hexagonal AlCu in P-6m2, -1% uniaxial strain along [1-100] by DFT-PBE -> cell length a 2.779 Å, length of lattice vector c 4.071 Å, volumetric mass density 5.481 g/cm^3, average nearest-neighbour interatomic distance 2.592 Å, shortest Al–X distance (X in the first shell) 2.592 Å, first-shell Al bond distance (max.) 2.809 Å [observed: unstrained AlCu (η, C2/m): density 5.31 g/cm³]